{"compound": "TeAsI", "space_group": "P21/m", "system": "+2.4% biaxial strain in the (100) plane", "method": "r²SCAN+D3(BJ)", "calculated E_g [eV]": 0.99}
{"compound": "Rh4AuMg3", "space_group": "I4/mmm", "method": "r2SCAN", "DOS near E_F (about ±0.4 eV) [states/eV per atom]": 0.707, "energy relative to the P4/mmm ordering [meV per atom]": -28.77}
{"compound": "ordered Cd0.375Zn0.625S0.75Te0.25", "space_group": "P3m1", "method": "r2SCAN", "K_0 [GPa]": 61}
{"compound": "SrPtH4", "space_group": "Immm", "method": "PBEsol", "remark": "without LO-TO splitting", "maximum zone-center phonon frequency (no LO-TO splitting) [cm⁻¹]": 2097}
{"compound": "PbZn2STe2", "space_group": "Imm2", "method": "PBEsol", "cell volume per atom [Å3/atom]": 29.8}
{"compound": "LaAgF4", "space_group": "P4/mmm", "method": "WC", "calculated E_g [eV]": 2.67}
{"compound": "ordered Ga0.75Al0.25Se0.625S0.375", "space_group": "P3m1", "system": "at 3 GPa", "method": "r²SCAN+D3(BJ)", "calculated E_g [eV]": 1.09}
{"compound": "geikielite (MgTiO3)", "space_group": "R-3", "system": "-4.5% uniaxial strain along [0001]", "method": "HSE06", "calculated E_g^dir [eV]": 5.377, "E_strain [meV per atom]": 17.40, "stress along the uniaxial loading direction (positive for tension) [GPa]": -11.72, "expt.": "unstrained MgTiO3 (geikielite, R-3): band gap 3.7 eV"}
{"compound": "CaB2S4", "space_group": "Cccm", "method": "HSE06", "remark": "doubtful", "hole conductivity effective mass (directional harmonic mean) [m₀]": 0.614}
{"compound": "rhombohedral KNbO3", "space_group": "R3m", "system": "-4.5% biaxial strain in the (11-20) plane", "method": "r²SCAN+D3(BJ)", "electron effective mass m* [m₀]": 0.46}
{"compound": "Ti2Co4CuAg", "space_group": "P4/mmm", "system": "at 10 GPa", "method": "PBEsol", "DOS near E_F (about ±0.4 eV) [states/eV per atom]": 0.733, "DOS spin polarization near E_F [%]": -53.78, "maximum spin magnetic moment on a single atom [μB]": 0.611}
{"compound": "Sn3SiC", "space_group": "Ima2", "system": "at 4 GPa", "method": "r2SCAN", "lattice constant a [Å]": 2.908, "cell length b [Å]": 5.610, "c-axis length [Å]": 24.10, "ρ [g cm⁻³]": 6.693, "average distance from each atom to its closest neighbor [Å]": 2.303, "minimum first-shell distance around C [Å]": 1.657}
{"compound": "C10H10F6ClN2P", "space_group": "C2/m", "system": "+1.5% shear strain between [100] and [010]", "method": "r²SCAN+D3(BJ)", "remark": "doubtful", "hole conductivity effective mass (directional harmonic mean) [m₀]": 6.557}
{"compound": "Cu3Co2PtNi2", "space_group": "Fmmm", "method": "EAM (force field)", "Voigt–Reuss–Hill shear modulus [GPa]": 67.19, "VRH Young's modulus [GPa]": 179.0, "Poisson's ratio ν_H in the Hill approximation": 0.332, "longitudinal wave speed c_L in a polycrystal [km s⁻¹]": 4.863, "transverse wave speed c_T in a polycrystalline solid [km s⁻¹]": 2.440, "elastic-constant Debye temperature T_D [K]": 361.8}
{"compound": "CaLaAuGa", "space_group": "P42/mmc", "method": "r2SCAN", "remark": "doubtful", "energy relative to the F-43m ordering [meV per atom]": 28.08}
{"compound": "GeIrF6", "space_group": "R-3", "method": "PBEsol", "remark": "doubtful: this method may have relaxed the cell to another structure than the given one", "cell volume per atom [Å3/atom]": 13.4}